Si–N bond cleavage by aqueous HF2⁻ in the silicon nitride cluster model Si(NHSiH3)F2-NHSiH3, 3 additional explicit water molecules, 1 M etchant, associative pathway, not the lowest path found | ωB97M-V/SMD//B3LYP-D4 (remark: this method missed its lab check; ωB97M-V's Si-N barriers are far below those from measured etch rates) | Gibbs energy of activation at 25 °C taken as the largest increase from the reactants or any preceding minimum 31.3 kJ/mol
dissociation of CClBrI into CBrI and Cl in the gas phase | ωB97M-V//ωB97X-D3(BJ) (remark: not checked against measurements) | bond cleavage energy at 0 K 3.09 eV
gallium zinc oxide (amorphous, 1 Ga per 1 Zn), Ga atom (bonded to 4 O; 3.36 Å from the defect) at an O vacancy holding one H (charge +1; as H on metal; the missing O was bonded to 1 Ga and 3 Zn; nearest metals Zn at 1.7 Å, Zn at 1.8 Å, Zn at 2.6 Å, Ga at 3.2 Å and Ga at 3.2 Å) | LAK on r2SCAN geometries (remark: such values missed their lab check; a learned potential made the glass; includes a lasting rearrangement of the glass; the sign means little, as η is near 1) | ⁷¹Ga QCC (C_Q) -27.5 MHz
SOCl2/C54-TiSi2(001) adsorption system with a bare substrate, coverage 0.64 per nm², reacted: split into S (on Si and Ti), O (on Si and Ti) and 2 × Cl (on Ti), 1 S-O and 2 S-Cl bonds opened | r2SCAN+rVV10 (remark: the thin slab distorts; the surface is metastable, as it has a lower form) | shortest adsorbate–surface S–Ti distance 2.52 Å | shortest adsorbate–surface Cl–Ti distance 2.26 Å | shortest adsorbate–surface S–Si distance 2.22 Å | shortest adsorbate–surface O–Ti distance 1.88 Å | shortest adsorbate–surface O–Si distance 1.66 Å
amorphous InGaZnO4 with a surface OH density of 6.9 nm⁻², band of the bend of OH bonded to two Zn (the 2nd highest in wavenumber of 3 such; one mode per cell), simulation cell of 1.2 nm² | PBEsol (remark: not checked against measurements; one small patch, and a learned potential made the glass) | per-cell infrared absorption intensity for light polarized normal to the surface 19 km/mol
polar orthorhombic (Pca21) HfO2 with Ti on 6.25% of the cation sites, (001) film at -2% biaxial strain, one quasi-random Hf30Ti2O64 cell, uniform polarization reversal with the polar and spacer layers swapping roles | HSE06 on r2SCAN+rVV10 geometries (remark: not checked against measurements) | ΔEsw (switching barrier) 82.1 meV per formula unit
the gas-phase dissociation ZnEtPh → ZnPh + C2H5 | PBE0-D3(BJ)//ωB97X-D3(BJ) (remark: not checked against measurements) | bond cleavage energy at 0 K 2.74 eV
two-atom system of uncharged C and Te in free space, lowest-energy electronic solution found, vs. two non-interacting atoms | scalar-relativistic PBE0 (remark: not checked against measurements) | E_int at R = 1 Å 60.04 eV | E_int at R = 1.1 Å 36.93 eV | E_int at R = 1.2 Å 21.22 eV | E_int at R = 1.3 Å 10.78 eV | E_int at R = 1.4 Å 4.045 eV | E_int at R = 1.5 Å -0.149 eV
In-Ga-Zn oxide (amorphous, 2:1:1 metal atomic ratio), In atom (with a share of the trapped electrons; neighbours O at 2.19, 2.20, 2.23 and 2.25 Å; nearest metal In at 2.89 Å; 4.91 Å from the defect) at interstitial H (charge -1; as a hydroxyl; nearest metals Ga at 2.4 Å, Ga at 2.7 Å, In at 2.7 Å, Ga at 2.8 Å and Ga at 3.1 Å) | r2SCAN (remark: such values missed their lab check, which had only other elements; a learned potential made the glass; the structure isn't a minimum in HSE06; it may ionize in a larger cell; metals trap two of the electrons, and in HSE06 such forms are almost never as stable as charge +1) | ¹¹⁵In C_Q -222 MHz | EFG tensor asymmetry 0.89
Ca-substituted perovskite SrZrO3 (4 Ca on Sr sites per 8 formula units), one quasi-random cell, stress-free, space group Pm, pseudocubic axes a ≤ b ≤ c, single domain at 0 K and fixed strain | PBEsol (remark: not checked against measurements; the perovskite cell's tilts and polarity may come from its cation order; the cell is polar, so this may be a frozen ferroelectric's response) | a-axis relative permittivity between −1 and +1 MV/cm 49.0 | Pa(1 MV/cm) − Pa(0) 4.25 μC/cm2 | energy stored per unit volume at 1 MV/cm in the a direction 2.11 J/cm³
the reaction O2* → 2 O* on Ir(111) precovered with 2.9 CH2CHCH2 per nm², 1.03 nm² cell | r2SCAN+rVV10//rev-vdW-DF2 (remark: the same calculation in rev-vdW-DF2 missed its lab check on clean surfaces' barriers; any barrier to entering the layer is left out) | transition-state energy relative to the gas-phase reactant -1.67 eV
gaseous RhBr⁻, doublet, anion of: rhodium monobromide | ωB97M-V//ωB97X-D3(BJ) | electronic spin-state splitting E_quartet − E_doublet 0.25 eV